First-principles data

DD-PBE0 on HSE06 geometries run on monoclinic hafnium dioxide, Al–Zr defect pair (Al(Hf)–Zr(Hf)), charge 0, spin 1/2, about C1 symmetry, nucleus: Hf with 7 O at 2.04 to 2.29 Å, 2.29 Å from the atom with the most spin (remark: a lower, rearranged state exists; the isotropic part lacks core polarization) finished: A_iso(¹⁷⁷Hf) = -13.8 MHz, ¹⁷⁷Hf anisotropic hyperfine parameter b (A∥ = a + 2b) = -0.70 MHz